With r²SCAN-D4//ωB97X-D3(BJ), we obtain for the reactant complex of the gas-phase oxidative addition Rh(Me-amd)(CO)2 + CH3OH → RhH(Me-amd)(CH3O)(CO)2 (singlet; Me-amd: N,N'-dimethylacetamidinate) (remark: not checked against measurements) a H_rel (298 K, separated reactants as zero) of -27.6 kJ mol⁻¹. Calculations on an intermediate of the gas-phase protolysis Ru(C2H5)Cp(CO)2 + CH3CH(CH3)OH → Ru(CH3CH(CH3)O)Cp(CO)2 + C2H6 (singlet, in which the incoming O or N is bound to a CO's carbon, off the path) with ωB97M-V//ωB97X-D3(BJ) (remark: not checked against measurements) yield a H_rel (298 K, separated reactants as zero) of 40.3 kJ mol⁻¹. Calculations on the product complex of the gas-phase ligand exchange MoH2Cl3 + AlH3 → MoH3Cl2 + AlH2Cl (doublet) with ωB97M-V//ωB97X-D3(BJ) (ωB97X-V for some structures) (remark: not checked against measurements) yield a H_rel (298 K, separated reactants as zero) of -200.8 kJ mol⁻¹. With PW6B95-D3(BJ)//ωB97X-D3(BJ), we obtain for the reactant complex of the gas-phase oxidative addition Ir(C2H4)(acac) + SiH2Cl2 → IrH(SiHCl2)(C2H4)(acac) (singlet; acac: acetylacetonate) (remark: not checked against measurements) a H_rel (298 K, separated reactants as zero) of -189.1 kJ mol⁻¹. Calculations on an intermediate complex in the gas-phase protolytic reaction between SiBr(NH2)3 and NH3 forming Si(NH2)4 and HBr (total spin 0, its only reacting bonds being the reactant-side H-N and the product-side Si-N) with ωB97M-V//ωB97X-D3(BJ) (remark: not checked against measurements) yield a H_rel (298 K, separated reactants as zero) of -14.2 kJ mol⁻¹. Calculations on a reaction intermediate of ReF6 + AlH(CH3)2 → ReHF5 + Al(CH3)2F (ligand exchange, gas phase) (doublet, old and new bonds simultaneously present) with PW6B95-D3(BJ)//ωB97X-D3(BJ) (remark: not checked against measurements; strong spin-orbit coupling is left out) yield a H_rel (298 K, separated reactants as zero) of -143.1 kJ mol⁻¹. With r²SCAN-D4//ωB97X-D3(BJ), we obtain for the reactant-side complex in the gas-phase protolytic ligand exchange ZrCl4 + (CH3)2NNH2 → Zr(CH3N(CH3)NH)Cl3 + HCl (2S+1 = 1) (remark: not checked against measurements) a H_rel (298 K, separated reactants as zero) of -100.8 kJ mol⁻¹. Calculations on an intermediate of the gas-phase ligand exchange WH(O)2Cl + BH3 → WH2(O)2 + BH2Cl (singlet, with both the old and the new bonds) with PBE0-D3(BJ)//ωB97X-D3(BJ) (remark: not checked against measurements) yield a H_rel (298 K, separated reactants as zero) of -87.3 kJ mol⁻¹. With r²SCAN-D4//ωB97X-D3(BJ) (ωB97X-V for some structures), we obtain for the product complex (PC) for the ligand exchange RuHF4(g) + SiH4(g) → RuH2F3(g) + SiH3F(g) (quartet state) (remark: not checked against measurements) a H_rel (298 K, separated reactants as zero) of -17.9 kJ mol⁻¹. With r²SCAN-D4//ωB97X-D3(BJ), we obtain for an intermediate of the gas-phase abstraction MoO2Cl2 + GeH3 → MoO2Cl + GeH3Cl (doublet, with both the old and the new bonds) (remark: not checked against measurements) a H_rel (298 K, separated reactants as zero) of -35.8 kJ mol⁻¹. Calculations on the reactant complex of the gas-phase protolysis TaH3Cp2 + CH3C(O)OH → TaH2(CH3C(O)O)Cp2 + H2 (singlet) with r²SCAN-D4//ωB97X-D3(BJ) (remark: not checked against measurements) yield a H_rel (298 K, separated reactants as zero) of -38.4 kJ mol⁻¹. Calculations on an intermediate of the gas-phase reaction Ru(cyclo[CHCHCHCHN])(EtCp) + Si(NH2)4 → Ru(cyclo[CHCHCHCHN])(NH2) + Si(NH2)3(cyclo[C(CH2CH3)CHCHCHCH]) (singlet, with both the old and the new bonds; second reactant: a molecular model of an amino group; surface modeled: silicon nitride) with ωB97M-V//ωB97X-D3(BJ) (remark: not checked against measurements) yield a H_rel (298 K, separated reactants as zero) of 202.0 kJ mol⁻¹. Calculations on the reactant complex for gas-phase abstraction from Ta(CH3)3Cl2 by CH3 to give Ta(CH3)3Cl and CH3Cl (spin-1/2 state) with r²SCAN-D4//ωB97X-D3(BJ) (remark: not checked against measurements; strong spin-orbit coupling is left out) yield a H_rel (298 K, separated reactants as zero) of 0.5 kJ mol⁻¹. Calculations on the product complex of the gas-phase protolysis TiH3I + H2 → TiH4 + HI (singlet) with PW6B95-D3(BJ)//ωB97X-D3(BJ) (remark: not checked against measurements) yield a H_rel (298 K, separated reactants as zero) of 163.3 kJ mol⁻¹. With ωB97M-V//ωB97X-D3(BJ), we obtain for the reactant complex of the gas-phase abstraction Ti(CH3CH(CH3)O)4 + OH → Ti(CH3CH(CH3)O)3(CH3C(CH3)O) + H2O (spin-1/2 state) (remark: not checked against measurements) a H_rel (298 K, separated reactants as zero) of -28.0 kJ mol⁻¹. Calculations on the reactant complex of the gas-phase ligand exchange Ni(tmeda)Cl2 + Al(CH3)3 → Ni(tmeda)(CH3)Cl + Al(CH3)2Cl (triplet; tmeda: tetramethylethylenediamine) with PW6B95-D3(BJ)//ωB97X-D3(BJ) (ωB97X-V for some structures) (remark: not checked against measurements) yield a H_rel (298 K, separated reactants as zero) of -77.7 kJ mol⁻¹. Calculations on the Zn(CH3CH)(C2H5)···OH product complex formed by gas-phase abstraction from Zn(C2H5)2 by atomic oxygen (total spin 1) with r²SCAN-D4//ωB97X-D3(BJ) (remark: not checked against measurements) yield a H_rel (298 K, separated reactants as zero) of -242.9 kJ mol⁻¹. With r²SCAN-D4//ωB97X-D3(BJ), we obtain for the reactant complex of the gas-phase ligand exchange ZrH2F2 + AlH3 → ZrH3F + AlH2F (singlet) (remark: not checked against measurements) a H_rel (298 K, separated reactants as zero) of -170.5 kJ mol⁻¹. With ωB97M-V//ωB97X-D3(BJ), we obtain for the reactant-side complex (gas-phase silylation, RhCl3 + SiHCl3 → Rh(SiCl3)Cl2 + HCl) (2S+1 = 1) (remark: not checked against measurements; a ground state's spin is unsure) a H_rel (298 K, separated reactants as zero) of -55.2 kJ mol⁻¹. Calculations on the product complex of the gas-phase silylation Co(Me-amd)2 + SiH4 → Co(Me-amd)(SiH3) + HMe-amd (quartet; HMe-amd: N,N'-dimethylacetamidine, Me-amd: N,N'-dimethylacetamidinate) with PW6B95-D3(BJ)//ωB97X-D3(BJ) (remark: not checked against measurements) yield a H_rel (298 K, separated reactants as zero) of 3.4 kJ mol⁻¹. Calculations on the product complex (PC) for the ligand exchange Ti(CH3)Cl3(g) + Al(C2H5)3(g) → Ti(C2H5)Cl3(g) + Al(C2H5)2(CH3)(g) (2S+1 = 1) with ωB97M-V//ωB97X-D3(BJ) (remark: not checked against measurements) yield a H_rel (298 K, separated reactants as zero) of -48.3 kJ mol⁻¹. With PBE0-D3(BJ)//ωB97X-D3(BJ), we obtain for the encounter complex of SiH2I2 and GeH2 preceding the gas-phase insertion that yields GeH3SiHI2 (2S+1 = 1) (remark: not checked against measurements) a H_rel (298 K, separated reactants as zero) of -58.2 kJ mol⁻¹. With r²SCAN-D4//ωB97X-D3(BJ), we obtain for the post-reaction complex of the abstraction Ta(CH3O)5 + OH → Ta(CH3O)4(HCHO) + H2O in the gas phase (spin-1/2 state) (remark: not checked against measurements) a H_rel (298 K, separated reactants as zero) of -162.8 kJ mol⁻¹. Calculations on the product complex (PC) for the ligand exchange ZrHCl3(g) + SiH4(g) → ZrH2Cl2(g) + SiH3Cl(g) (2S+1 = 1) with ωB97M-V//ωB97X-D3(BJ) (remark: not checked against measurements) yield a H_rel (298 K, separated reactants as zero) of 85.7 kJ mol⁻¹. Calculations on the reactant complex (RC) of the protolysis Pt(CH3O)F5(g) + CH3OH(g) → Pt(CH3O)2F4(g) + HF(g) (total spin 1) with ωB97M-V//ωB97X-D3(BJ) (remark: not checked against measurements; a species has a lower, rearranged form; strong spin-orbit coupling is left out) yield a H_rel (298 K, separated reactants as zero) of -119.1 kJ mol⁻¹. With PBE0-D3(BJ)//ωB97X-D3(BJ), we obtain for the product complex (PC) for the ligand exchange TaCl5(g) + Ga(CH3)3(g) → Ta(CH3)Cl4(g) + Ga(CH3)2Cl(g) (2S+1 = 1) (remark: not checked against measurements) a H_rel (298 K, separated reactants as zero) of -82.1 kJ mol⁻¹. Calculations on the product complex of the gas-phase ligand exchange PtF6 + SiH3N(CH3)2 → Pt(N(CH3)2)F5 + SiH3F (total spin 1) with PW6B95-D3(BJ)//ωB97X-D3(BJ) (remark: not checked against measurements; strong spin-orbit coupling is left out) yield a H_rel (298 K, separated reactants as zero) of -400.9 kJ mol⁻¹. With PBE0-D3(BJ)//ωB97X-D3(BJ), we obtain for the product complex of the gas-phase protolysis Rh(EtCp)(CO)2 + CH3SH → Rh(CH3S)(CO)2 + EtCpH (singlet; EtCpH: 1-ethylcyclopentadiene) (remark: not checked against measurements) a H_rel (298 K, separated reactants as zero) of 5.2 kJ mol⁻¹. Calculations on the product complex of the gas-phase protolysis TaHF4 + H2 → TaH2F3 + HF (singlet) with ωB97M-V//ωB97X-D3(BJ) (remark: not checked against measurements) yield a H_rel (298 K, separated reactants as zero) of 144.0 kJ mol⁻¹. With PW6B95-D3(BJ)//ωB97X-D3(BJ), we obtain for the reactant complex of the gas-phase ligand exchange Sc(Me-amd)Cp2 + BH3 → ScHCp2 + BH2N(C(CH3)(NCH3))(CH3) (singlet; Me-amd: N,N'-dimethylacetamidinate) (remark: not checked against measurements) a H_rel (298 K, separated reactants as zero) of -104.5 kJ mol⁻¹. With PBE0-D3(BJ)//ωB97X-D3(BJ), we obtain for the complex between the products Pt(CH3CH2O)F5 and HF of the gas-phase PtF6 + CH3CH2OH protolysis (total spin 1) (remark: not checked against measurements; strong spin-orbit coupling is left out) a H_rel (298 K, separated reactants as zero) of -180.9 kJ mol⁻¹. Calculations on a reaction intermediate of TaI5 + BCl3 → TaClI4 + BCl2I (ligand exchange, gas phase) (singlet, with both the reactant and the product bonds) with r²SCAN-D4//ωB97X-D3(BJ) (remark: not checked against measurements) yield a H_rel (298 K, separated reactants as zero) of 14.3 kJ mol⁻¹.